calcium zinc copper oxide (Ca4ZnCuO6) (space group C2/m, monoclinic) by r²SCAN (remark: doubtful) -> reciprocal of the direction-averaged inverse hole effective mass 2.006 m₀
Lu3LaTe4F4 (space group Imm2, orthorhombic) by GGA-PBEsol -> reciprocal of the direction-averaged inverse hole effective mass 0.350 m₀, Hill shear modulus 43.97 GPa, Young's modulus (Voigt–Reuss–Hill average) 112.2 GPa, ν (Hill average) 0.276, longitudinal sound speed in the polycrystalline material 4.114 km s⁻¹
cadmium vanadium oxide (CdV2O6) (space group Amm2, orthorhombic) by GGA-PBEsol (remark: doubtful) -> reciprocal of the direction-averaged inverse hole effective mass 1.887 m₀
SnAg2BeTeSe3 (space group P1, triclinic) by r²SCAN -> reciprocal of the direction-averaged inverse hole effective mass 0.246 m₀, highest Γ-point phonon frequency of the simulation cell 456.6 cm^-1, mixing energy relative to BeAg2SnSe4 and BeAg2SnTe4 in the I-4 structure 7.991 meV atom⁻¹
AsSeCl (space group P63mc, hexagonal) by LDA (VWN) -> reciprocal of the direction-averaged inverse hole effective mass 0.774 m₀
Mg6Se5S (space group P-62m, hexagonal) by HLE16 -> reciprocal of the direction-averaged inverse hole effective mass 0.597 m₀
Al2AgTe3I (space group Cm, monoclinic) by r2SCAN+D4 (remark: doubtful) -> reciprocal of the direction-averaged inverse hole effective mass 0.649 m₀
barium strontium calcium oxide (BaSr2Ca2O5) (space group C2/m, monoclinic) by r²SCAN (remark: doubtful) -> reciprocal of the direction-averaged inverse hole effective mass 0.950 m₀
Al3BN2P2 (space group P-4m2) by AM05 (remark: doubtful: the gap is so narrow that the bands may be inverted) -> reciprocal of the direction-averaged inverse hole effective mass 0.421 m₀
SrPbN2 (space group I-42d) by GLLB-SC -> reciprocal of the direction-averaged inverse hole effective mass 0.858 m₀
AlZn2AgS2O2 (space group Fmm2, orthorhombic) by LMBJ (remark: doubtful) -> reciprocal of the direction-averaged inverse hole effective mass 0.865 m₀
Lu4S4TeSe (space group C2/m) by r2SCAN+SOC (remark: doubtful) -> reciprocal of the direction-averaged inverse hole effective mass 0.397 m₀